DFT results

| Compound | Case | Theory | Ionization energy [eV] |
|---|---|---|---|
| ordered Sn<sub>0.5</sub>Ge<sub>0.5</sub>Bi<sub>2</sub>Te<sub>4</sub> | nanosheet, uniaxial strain ε<sub>yy</sub> = +0.75%, y in-plane and ⊥ shortest lattice vector | HSE06@PBE | 5.20 |